Calculated properties

## B2NP in Pmn21, No. 31
PET-OMAD-S (machine-learned potential) results
bulk elastic modulus: 220 GPa

## CdCu2GeTe2Se2 in Fmm2, No. 42
PET-MAD-S 1.6 (machine-learned potential) results
bulk elastic modulus: 54 GPa

## SnPt10Ge in P-1, No. 2
DFT-PBEsol results
bulk elastic modulus: 244 GPa

## Al5In2As6Sb in R3m, No. 160
MACE-MPA-0+D3(BJ) (machine-learned potential) results
bulk elastic modulus: 72 GPa

## Al5Zn in P-1, No. 2
MACE-MPA-0 (machine-learned potential) results
remark: doubtful
bulk elastic modulus: 77 GPa

## Mg3BeSeTe3 in Cm, No. 8
PET-OMAD-S (machine-learned potential) results
bulk elastic modulus: 41 GPa

## GaZnCo6Si4 in P6/mmm, No. 191
PET-OMat-S (machine-learned potential) results
bulk elastic modulus: 164 GPa

## SnZnZr4C2 in P-6m2, No. 187
MACE-MPA-0 (machine-learned potential) results
bulk elastic modulus: 119 GPa

## TaTi3N2 in Imm2, No. 44
DFT-PBEsol results
bulk elastic modulus: 212 GPa

## K3Cs5S2Se2 in Cm, No. 8
PET-OMAD-S (machine-learned potential) results
bulk elastic modulus: 16 GPa

## PtMoVTi in F-43m, No. 216
DFT-PBEsol results
bulk elastic modulus: 231 GPa

## NbTa3 in P4/mmm
PET-OMAD-S (machine-learned potential) results
bulk elastic modulus: 168 GPa